Simulation summary

When the (110) face of Ga2Zn4Y (Cmmm) (film 3.9 angstroms in thickness) is calculated with r2SCAN (remark: doubtful), the work function is 4.29 eV. When a neutral Co vacancy (site 2 of 3) in PdCo7 (P-6m2) (supercell size: 24 atoms, chemical potential limit: Co-rich) is calculated with r2SCAN (remark: doubtful: this method may have relaxed the cell to another structure than the given one), the defect formation energy is 1.39 eV. When Al3Pt (Pnma) is calculated with HSE06 (remark: doubtful: it includes the strain energy of another functional's geometry), the energy of formation is -0.78 eV per atom. We ran rev-vdW-DF2 on a neutral Mo vacancy (site 1 of 2) in ordered Ta0.5Nb0.5MoS4 (Pmm2) (supercell of 24 atoms) and found that its density of states within about 0.4 eV of the Fermi level is 0.712 states/eV per atom. We ran r2SCAN+D3(BJ) on neutral interstitial O in SnTi2HfS8 (P2/m) (24-atom supercell, referenced to the pure elements) and found that its defect formation energy is -1.01 eV. We ran r2SCAN on a neutral Mn-on-Sr antisite defect in SrB2MnO6 (R-3) (supercell of 40 atoms) and found that its mean outward shift of the defect site's first shell of neighbours is -0.136 Å and its largest shift of a host atom is 0.141 Å. We ran r2SCAN+D3(BJ)-ATM on the (11-20) face of Ca3SeC3 (P-6m2) (film 10.1 angstroms in thickness) and found that its theoretical smallest direct gap is 0.857 eV. When the (100) face of FeBaSi3 (I4mm) (film 6.4 angstroms in thickness) is calculated with PBEsol+SOC, the density of states within about 0.2 eV of the Fermi level is 0.774 states/eV per atom, the largest spin moment on one atom is 1.689 μB and the largest orbital moment on one atom, in size is 0.094 μB. When CuZnAs (F-43m) is calculated with PET-OMAD-S (machine-learned potential) (remark: without LO-TO splitting), the top optical phonon is 190 cm⁻¹. We ran HSE06 on the (100) surface of Sr2ScO3F (P4/nmm) (8.0 Å film) and found that its electron affinity is 1.04 eV. We ran r2SCAN on Cu3AgSr2Sb4 (P-4m2) and found that its density of states within about 0.4 eV of the Fermi level is 0.294 states/eV per atom. We ran vdW-DF3-opt2 on the (001) face of Pd2Te (I4/mmm) (film 16.5 angstroms in thickness) and found that its work function is 4.66 eV. We ran PBEsol on the (100) face of Al2Co3B2 (Cmmm) (film 4.4 angstroms in thickness) (remark: doubtful: the cell's symmetry or starting geometry may have kept it from a lower structure) and found that its distance between the film's outermost nuclei is 3.009 Å. We ran HSE06 on the (010) surface of Pb2CdSe2Te (Immm) (12.1 Å film) (remark: doubtful: this k-mesh is coarse for a metal) and found that its electron affinity is 3.81 eV. When the (0001) face of Bi8Pd3Pt (R-3) (film 11.7 angstroms in thickness) is calculated with HISS, the work function is 4.05 eV. When Ca2Ir4NiP3 (P-4m2) is calculated with r2SCAN, the lattice constant a is 4.065 Å and the lattice constant c is 9.639 Å. When USb2O6 (C2/m) is calculated with HISS, the theoretical band gap is 3.30 eV. We ran rev-vdW-DF2+U on Mo substituting for Ge in rutile GeO2 (P42/mnm) (1 in 16) (remark: doubtful: differences from other cells or methods may come from unequal k-meshes, smearings or other settings) and found that its largest spin moment on one atom is 1.834 μB. We ran PBEsol on the (100) face of ordered In0.8Al0.2As0.4Sb0.6 (Imm2) (film 4.4 angstroms in thickness) and found that its surface energy is 0.43 J/m². When WTa2Ge3Si3 (C2) is calculated with r2SCAN+D3(BJ), the energy of formation is -0.24 eV per atom. We ran optB88-vdW on a neutral Pd vacancy in Pd2LuSi2 (I4/mmm) (supercell of 25 atoms) and found that its density of states within about 0.4 eV of the Fermi level is 0.467 states/eV per atom. When the (11-20) face of NbZr3C2N2 (R-3m) (film 8.1 angstroms in thickness) is calculated with HSE12, the work function is 2.81 eV. When Mg7CuSi4 (Pm) (far pair) is calculated with PBEsol, the density of states within about 0.4 eV of the Fermi level is 0.281 states/eV per atom. We ran LDA on the (001) face of VCsSe2 (C2/c) (film 10.6 angstroms in thickness) and found that its net moment is 0.38 μB per atom. We ran r2SCAN on an Au-for-Ti substitution in n = 2 Ruddlesden–Popper Ti2Sr3O7 (1 out of 8) and found that its lattice constant a is 3.928 Å, its lattice constant c is 20.32 Å, its mean distance from the doped site to its 6 nearest neighbours is 2.036 Å and its change in volume per atom is 1.248 %. We ran HSE06 on the (010) face of Ir5Ta (Cmmm) (film 5.8 angstroms in thickness) and found that its density of states within about 0.2 eV of the Fermi level is 0.621 states/eV per atom. When PtMg2Ca (Pnma) is calculated with LAK, the density of states within about 0.4 eV of the Fermi level is 0.451 states/eV per atom. When the (0001) surface of Pd2Cu7 (P-31m) (12.5 Å film) is calculated with HSE06 (remark: doubtful: it includes the strain energy of another functional's geometry), the surface energy is 1.35 J/m². We ran r2SCAN on a neutral K vacancy (14-fold site) in Au3K3As2 (R-3m) (supercell of 32 atoms) and found that its mean outward shift of the defect site's first shell of neighbours is -0.094 Å and its largest shift of a host atom is 0.553 Å. When Ni on a lattice site in 2H-elemental silver (1 out of 36) is calculated with PBEsol+DMFT, the largest lasting moment of a d shell in the paramagnet is 0.514 μB and the largest instantaneous moment of a d shell is 0.984 μB. We ran MACE-MPA-0 (machine-learned potential) on a neutral As-on-Sb antisite in InGa3As2Sb2 (Cmm2) (32-atom cell, from the pure elements) and found that its defect formation energy is -0.29 eV. When Ni2Pt5PdCo4 (P1) is calculated with EAM (force field), the shear modulus (Hill average) is 63.09 GPa, the Young's modulus (Hill average) is 172.6 GPa, the highest zone-centre vibration of the computed cell is 255.7 cm⁻¹, the energy of mixing from Co2Pd3Ni and Co2Pt3Ni in the Cm structure is 7.696 meV/atom, the Poisson's ratio (Hill average) is 0.368 and the longitudinal speed of sound in a polycrystal is 4.435 km/s.